{"compound": "BiAs3O6", "space_group": "P21, no. 4", "method": "HSE06", "computed bandgap [eV]": 3.87}
{"compound": "Ca2Hf3O8", "space_group": "C2/m, no. 12", "method": "HSE06", "computed bandgap [eV]": 5.82}
{"compound": "TlAg14In6Ga7O28", "space_group": "P-3, no. 147", "method": "r2SCANh", "computed bandgap [eV]": 1.49}
{"compound": "Mg3BeGa5", "space_group": "Pnma", "method": "r2SCAN", "computed bandgap [eV]": 0.00}
{"compound": "AgSnF6", "space_group": "P-1", "method": "r2SCAN+rVV10", "computed bandgap [eV]": 1.00}
{"compound": "BaPbTi2O6", "space_group": "I4mm, no. 107", "method": "HSE06", "computed bandgap [eV]": 3.26}
{"compound": "Cs2CuSbO4", "space_group": "P21/m", "method": "HSE06", "computed bandgap [eV]": 3.02}
{"compound": "GeNb2Te4", "space_group": "C2/m, no. 12", "method": "HSE06", "computed bandgap [eV]": 0.00}
{"compound": "GdMg11AlSi11O36", "space_group": "Pm", "method": "HSE06", "computed bandgap [eV]": 6.66}
{"compound": "GaAl5O9", "space_group": "P-3, no. 147", "method": "HSE06", "computed bandgap [eV]": 7.17}
{"compound": "Rb4Ba4TiNb2WO15(O2)", "space_group": "P1, no. 1", "method": "HSE06", "computed bandgap [eV]": 5.03}
{"compound": "Gd3Al5O12", "space_group": "Ia-3d, no. 230", "method": "HSE06", "computed bandgap [eV]": 6.00, "experimental value": "optical gap = 5.87 eV (garnet, UV/vis absorption)"}
{"compound": "Ca3La2Ni6", "space_group": "R-3m, no. 166", "method": "r2SCAN+rVV10", "computed bandgap [eV]": 0.00}
{"compound": "FeSi22O44(PO4)", "space_group": "P1, no. 1", "method": "HSE06", "computed bandgap [eV]": 5.22}
{"compound": "Hg4TeSe2S", "space_group": "I-42m, no. 121", "method": "HSE06", "computed bandgap [eV]": 0.00}
{"compound": "CsNaBa2Hg2Te2Se2F2", "space_group": "C2/m", "method": "G0W0 with spin-orbit coupling", "computed bandgap [eV]": 2.56}